Simulation summary

With HSE, we obtain for the Zn-Al pair (Zn(Sn)–Al(Sn)) in rutile tin(IV) oxide (P4₂/mnm, No. 136) (lowest-energy structure taken separately for each charge) (remark: the supercell may bias an open shell's anisotropy; not checked against measurements) a ΔE_form at ε_vol = -1.5% (hydrostatic), q = -2, EF at VBM of -93 meV, a ΔE_form at ε_vol = +1.5% (hydrostatic), q = -2, EF at VBM of 76 meV, a change in defect formation energy at -2% biaxial strain in the (001) plane for charge state -2, with the Fermi level at the VBM of -62 meV, a change in defect formation energy at +2% biaxial strain in the (001) plane for charge state -2, with the Fermi level at the VBM of -14 meV, a strain-induced shift in formation energy for the lowest-energy defect orientation, uniaxial stress along [100], -1% strain, q = -2, EF = E_VBM of 1 meV and a strain-induced shift in formation energy for the lowest-energy defect orientation, uniaxial stress along [100], +1% strain, q = -2, EF = E_VBM of 6 meV.

With harmonic transition-state theory on r2SCAN+rVV10//rev-vdW-DF2, we obtain for N₂O* → NO* + N* on Cp-precovered Rh(111) (1.9 Cp/nm²) (periodic surface cell of 1.57 square nanometres) (remark: the same calculation in rev-vdW-DF2 missed its lab check on clean surfaces' barriers; the slab's lower magnetic state isn't used) a log₁₀ of the forward rate constant kf (s⁻¹) at 200 °C of 8.7, a log₁₀ of the forward rate constant kf (s⁻¹) at 300 °C of 9.4, a log₁₀ of the forward rate constant kf (s⁻¹) at 400 °C of 10.0, a log10 of the reverse rate constant in s⁻¹ at 300 °C, per site at unit coverages of -7.2 and a log10 of the probability of reaction per impinging gas molecule at 300 °C, provided the layer does not block it of 0.0.

With r2SCAN+rVV10, we obtain for a C atom (bonded to H and 2 C, and to 2 Co of the surface; one of 2 alike) of intact adsorbed thiophene on Co(0001) (clean surface) (surface concentration Γ = 1.19 nm⁻²) (remark: at best metastable, as a reacted form is lower) a bond length d(C-H) of 1.09 Å, a minimum bond distance r_min(C–C) of 1.44 Å, a d_max(C–C) of 1.46 Å, a shortest adsorbate–surface C–Co distance of 2.18 Å, a d_max(C–Co) to the surface of 2.39 Å and a vertical offset Δz from the highest non-H atom of the pre-adsorption surface of 2.0 Å.

With r2SCAN ΔSCF, we obtain for N on O's site next to Sc on Mg's site in MgO (Fm-3m) (charge 0, atom: Sc with 1 N at 2.00 Å and 5 O at 2.14 to 2.22 Å, part of the defect) (remark: such values missed their lab check, which had only other elements) a ΔEB(Sc 2p) relative to Sc_Mg (q = +1) of -1.53 eV, an initial-state contribution to the Sc 2p core-level shift relative to substitutional Sc on the Mg site in charge state +1 of -1.36 eV and a Sc 2p XPS shift due to final-state effects (referenced to scandium substituting for magnesium in the +1 charge state) of -0.17 eV.

With ωB97X-D3(BJ), we obtain for the activated complex in the gas-phase protolytic reaction between Hf(CH₃O)₃(OH) and H₂O that yields Hf(CH₃O)₂(OH)₂ and CH₃OH (on the singlet potential energy surface) an abs(ν_imag) of 795 cm^-1 and a sum of Hirshfeld atomic charges Σq over the fragment from reactant 1 of 0.02 e.

Calculations on the reaction Si-C + CH3OH → Si-OCH3 + H-C of one molecule with one Si-C bond in a-SiC:H with 42 at.% H (modeled as Si₄₀C₄₄H₆₀) (a single bond of length 1.88 Å selected for low TS energy, target Si bound to 4 C, departing C bound to 4 Si at 85°, 119° and 137° from the bond) with r2SCAN on r2SCAN+rVV10 geometries (remark: not checked against measurements; the glass is a bond-switching model) yield a pre-reaction complex (PRC) formation energy from the free gas molecule and the empty glass host of 0.11 eV.

With HSE, we obtain for the Li-F pair (Li(Ga)–F(N)) in gallium mononitride (charge +1, spin 1/2, about Cs symmetry, nucleus: F with 1 Li at 2.07 Å and 3 Ga at 2.13 to 2.26 Å, part of the defect, 3.42 Å from the atom with the most spin) (remark: in a test radical the isotropic part was over 25% off the all-electron value) a smallest-magnitude principal value of the ¹⁹F hyperfine tensor of 4.33 MHz, a middle-magnitude ¹⁹F HFC tensor principal component of -6.36 MHz, a ¹⁹F hyperfine A-tensor eigenvalue with the largest absolute value of -6.73 MHz and a core spin-polarization component of the ¹⁹F isotropic HFCC of -1.61 MHz.

Calculations on Hf(cyclo[CCHCHCHCH])(CH3)2Cp adsorbed on Hf/N-terminated HfN(100) with rev-vdW-DF2 (remark: this method missed its lab check) yield a reaction energy of formation from solid hafnium, gaseous CH₄ and gaseous H₂ of 8.50 eV.

Calculations on an O atom (neighbours Ga at 1.82 Å (which has 4 O), In at 2.13 Å (3 O), In at 2.20 Å (6 O); 2.95 Å from the defect) at an O vacancy with one H 2.7 Å away (charge -1; as H on metal; the missing O was bonded to 2 In and 1 Zn; the metals nearest to the vacant site are Zn at 1.7 Å, In at 1.7 Å, In at 2.3 Å, Zn at 3.2 Å and In at 3.3 Å) in amorphous InGaZnO4 of low density (5.53 g/cm³) with HSE06 on r2SCAN geometries (remark: such values missed their lab check; a learned potential made the glass; metals trap two of the electrons, and in HSE06 such forms are almost never as stable as charge +1) yield an oxygen-17 quadrupolar coupling C_Q of 5.83 MHz and a η (EFG) of 0.32.

Calculations on Zr on C's site in C (Fd-3m) (charge -1, spin 1/2, about D2d symmetry, nucleus: Zr with 12 C at 1.93 to 2.60 Å, part of the defect and with the most spin) with DD-PBE0 on HSE06 geometries yield a local spin population from Voronoi analysis of 0.469 electrons.

Calculations on Ag incorporated on the Zn sublattice in Mg1 Se8 Zn7 (F4̄3m, No. 216) (ordered compound, not a random alloy, Wyckoff site 4b, 4 × Se at d_avg = 2.47 Å) with HSE (remark: less sure for a partly filled d or f shell; the host's gap may be too narrow) yield an acceptor ionization energy (-/0) of 0.57 eV and a charge-state transition level (-/0) under the CBM of 1.92 eV.

With RPBE-D3(0) on r2SCAN+rVV10 geometries, we obtain for one Se atom on free-standing monolayer 1H-MoS2 with O in place of one S of the upper face (remark: barely checked against measurements) an E_ads at the preferred site (vs. isolated atom, > 0 if bound) of 1.49 eV and a relative stability vs an adatom on the pristine sheet at the deepest site (negative = more stable) of 0.03 eV.

Calculations on MoF₅ adsorbed on Zn-precovered Mo(110) with 14.3 Zn atoms per nm² (periodic surface cell of 1.12 square nanometres) with optB88-vdW//rev-vdW-DF2 (remark: the same calculation in rev-vdW-DF2 missed its lab check on clean surfaces) yield an E_ads (negative if bound) of -1.41 eV.

With r²SCAN, we obtain for a freestanding 0.8-nm-thick (100)-oriented thin film of copper dialuminide (I4/mcm, No. 140) (atomic layers: 8, termination: Al on both faces, as-cut spacing to next Al layer: 1.09 Å, adsorbate: ordered Cl on top face, coverage: 3.5 atoms/nm²) a geometry-optimised interlayer separation (layers 1 and 2 from the top) of 0.953 Å, a geometry-optimised interlayer separation (layers 2 and 3 from the top) of 0.829 Å and a geometry-optimised interlayer separation (layers 3 and 4 from the top) of 1.041 Å.

With r2SCAN ΔSCF on r2SCAN+rVV10 geometries, we obtain for a Cl atom (bonded to 3 Ag of the surface) of the adsorbed product of the step MoCl5 → MoCl4* + Cl* on Ag(111) (clean surface) (surface concentration Γ = 0.87 nm⁻²) (remark: not checked against measurements; may be in another magnetic state; the product may have lower forms) a ΔBE(Cl 2p3/2) vs. Cl bonded to H in HCl(g) (adsorbate-free surface work function Φ added) of -6.90 eV, a Cl 2p3/2 BE shift, initial-state part (adsorbate-free surface WF added, reference: Cl bonded to H in gas-phase HCl) of -0.94 eV and a Cl 2p3/2 BE shift due to final-state effects, referenced to Cl bound to H in HCl vapor (WF of the adsorbate-free surface added to the BE) of -5.96 eV.

With rev-vdW-DF2, we obtain for CH3 adsorbed on Al/Rh-terminated RhAl(110) precovered with 9.9 Al per nm² (1.01 nm² cell) a shortest C–Al bond length between adsorbate and surface of 1.97 Å and a d(C–H) in the adsorbate of 1.10 Å.